Simulation summary

With r2SCAN meta-GGA, we obtain for LiMn4Ir2Pt4Cu [P4/mmm] a density ρ of 14.44 g/cm3, a formation energy ΔE_cp relative to the most competing phases of 183 meV/atom, a cohesive energy of 5.00 eV per atom and a DOS(E_F) of 0.54 per eV per atom.

With r2SCAN meta-GGA, we obtain for ScHf2TiFe4Sn4 [Pm] a volume of 18.2 Å³/atom.

Calculations on V3Ni2Si [Fd-3m] (nonmagnetic calculation) with r2SCAN meta-GGA yield a volume of 12.2 Å³/atom.

With r2SCAN meta-GGA, we obtain for Mn2AlGe2 [C2/m] a volume of 16.1 Å³/atom.

With r2SCAN+rVV10, we obtain for Mn2TeCl2 [I-4m2] a bulk elastic modulus of 25 GPa.

With G0W0 from r2SCAN, we obtain for ordered Rb0.5Li0.5NO3 [P-42_1m] a minimum over k of E_c(k) − E_v(k) in r2SCAN-based G0W0 of 8.58 eV and a ΔE_g (direct minus fundamental, G0W0 from r²SCAN) of 0.00 eV.

Calculations on Zn3AlAs3 [C2221] with r2SCAN+rVV10 yield a computed band-gap energy of 0.19 eV.

With r2SCAN meta-GGA, we obtain for CaTiRhAgBi3 [Pm] a volume of 25.2 Å³/atom.

With r2SCAN meta-GGA, we obtain for Sr2NbMoO6 [P2_1/c] a formation enthalpy of -2.92 eV per atom.

Calculations on Ni2Al2O5 [Pmma] with r2SCAN+U yield a density ρ of 4.94 g/cm3 and a formation energy ΔE_cp relative to the most competing phases of 27 meV/atom.

With the RPA on the spins' coupling (on r2SCAN+U's orbitals), we obtain for Ba2BiFeO6 [Fm-3m] a RPA ferromagnetic stabilization energy of -97 meV per magnetic atom.

Calculations on CsP2N3F2 [P4_332] with HSEsol yield a total magnetic moment per atom of 0.00 μB per atom.